Computed values

PBE run on NaAgLi2H8N4 (space group C2) (remark: doubtful: it includes the strain energy of another functional's geometry) finished: ΔE_mix vs. Fdd2 NaLiH₄N₂ and Fdd2 AgLiH₄N₂ = 2.759 meV per atom